Simulation summary

compound & case & functional & remark & result \\
\hline
gaseous GaOI & name: iodooxogallium & binary-encounter-Bethe (BEB) theory on G0W0 levels//ωB97X-D3(BJ) & not checked against measurements & energy of the electron-impact ionisation cross-section maximum 70 eV \\
m-zirconium oxide & Sc at the Zr position, charge 0, spin 1/2, about C1 symmetry, nucleus: Sc with 7 O at 2.06 to 2.35 Å, part of the defect, 2.2 Å from the atom with the most spin & DD-PBE0 on HSE06 geometries & transition-metal guests' couplings missed their lab check; a lower, rearranged state exists & isotropic ⁴⁵Sc hyperfine coupling constant A_iso -11.7 MHz; axial ⁴⁵Sc HFC parameter b (A∥ = A_iso + 2b) -0.31 MHz \\
a-In–Ga–Zn–O with cation ratio In:Ga:Zn = 5:1:6 & Ga atom (bonded to 4 O; 3.80 Å from the defect) at an O vacancy holding two H (charge +2; as one H on metal and a hydroxyl; the missing O was bonded to 4 Zn; nearest metals Zn at 1.9 Å, Zn at 1.9 Å, Zn at 2.0 Å, Zn at 2.0 Å and Ga at 3.6 Å) & LAK on r2SCAN geometries & such values missed their lab check; a learned potential made the glass & nuclear quadrupole coupling constant C_Q of ⁷¹Ga -10.1 MHz \\
In substituting for Ru in amorphous Ru80P20 & average over sites & RPBE on r2SCAN geometries & not checked against measurements; a learned potential made the glass & substitutional formation energy referenced to bulk In and bulk Ru 0.44 eV \\
bare diamond(100), with symmetric dimers (2×1) & surface C atom (bonded to 3 C, and to O of the adsorbate; 0.1 Å above the adsorbate-free surface's top heavy atom) beside reacted MeOH (split into CH3O (on C) and H (on C)), coverage 0.99 per nm² & HSE06 ΔSCF on r2SCAN+rVV10 geometries & other products may be lower & C 1s core-level binding energy (CLBE, from the surface's pre-adsorption vacuum level, aligned to one measured peak) 292.08 eV; ΔEB(C 1s) relative to the substrate line 1.08 eV \\
sapphire (aluminium oxide) & N at the O position, M_tot = 1 μ_B at q = 0, M_tot = 0 μ_B at q = -1 & HISS & - & configuration-coordinate difference ΔQ between the q = 0 and q = -1 equilibrium geometries 1.50 amu^½ Å; maximum displacement of any atom between the q = 0 and q = -1 geometries 0.13 Å \\
CoCl2 (10-14) & reaction Co* + 2 Cl* + H2O(g) → Co vacancy + CoCl(OH)(g) + HCl(g) at a top Co atom (originally bonded to 5 Cl), surface unit cell of 1.49 nm² & ωB97M-V//r2SCAN+rVV10 & r2SCAN+rVV10 missed its lab check on which materials etch & net reaction energy per atom removed 3.94 eV \\
antiparallel bilayer of H-WTe2 on HfS2 sliding from AbC AcA to AbC BaB stacking & stacking written from the bottom layer up, anion sites capitalized, lattice mismatch fully accommodated by strain & DFT (LDA) & not checked against measurements & lattice constant 3.516 Å \\
V_O near the amorphous-Al2O3/SnO(001) interface & 2.7 Å into the SnO from interface 1, total charge 0, reaction: the O vacancy + H2 → 2 H on its cations & RPBE & one path at one site in one model; not checked against measurements & activation energy of the forward reaction 1.03 eV; ETS − EFS 0.82 eV; reaction energy, ΔE 0.21 eV \\
hexagonal gallium mononitride & N vacancy defect next to Be at the Ga position, charge +1, spin 1/2, about C3v symmetry, nucleus: N with 1 Be at 1.71 Å and 3 Ga at 1.94 to 1.97 Å, 3.3 Å from the atom with the most spin, mean of 3 alike & DFT-HSE06 & this charge is never the stable one & isotropic ¹⁴N hfcc 1.47 MHz; ¹⁴N anisotropic hyperfine constant b (A∥ = a + 2b) 0.35 MHz; ¹⁴N nuclear quadrupole coupling constant -0.83 MHz; asymmetry parameter of the electric-field-gradient (EFG) tensor 0.70; net unpaired spin inside the atomic Voronoi polyhedron 0.007 electrons; l = 0 projected spin population in the atom's PAW sphere 0.001 electrons \\
cubic yttrium(III) oxide & N at the O position, spin-polarized, total moment 1 μB at charge state +4 and 2 μB at charge state +3, not the lowest-energy structure but a metastable one at charge state +3 & DFT-HSE06 & it has rearranged away from the named sites; one charge is never the lowest (negative U); a lower electronic state was found; the host also self-traps holes; such values missed their lab check & PL band width W(0 K) for hole capture by the +3 state 0.49 eV \\
HfO2(-111) (monoclinic, hydroxylated, 2.3 terminal OH + 2.3 bridging OH + 2.3 H2O per nm²) & surface O atom (bonded to H and Hf, and to Mg of the adsorbate; 0.2 Å below the adsorbate-free surface's top heavy atom) beside the adsorbed product of the step O-H* + MgCp2 → O-Mg(C5H5)* + CpH, areal coverage of 0.76 per square nanometer & r2SCAN ΔSCF on r2SCAN+rVV10 geometries & its lab check passed, but had no case like this; the product may have lower forms & O 1s core-level binding energy (CLBE, from the surface's pre-adsorption vacuum level, aligned to one measured peak) 536.27 eV; ΔEB(O 1s) relative to the substrate line 1.53 eV; O 1s CLS in the initial-state approximation, relative to the substrate peak 0.33 eV; final-state component of the O 1s CLS (referenced to the substrate line) 1.20 eV \\